First-principles data

- HfSn2GeO8 (#71): PBEsol E_form -2.13 eV per atom
- Cs2ZnSnCl6 (#225): PET-MAD-S 1.6 (machine-learned potential) E_form -1.72 eV per atom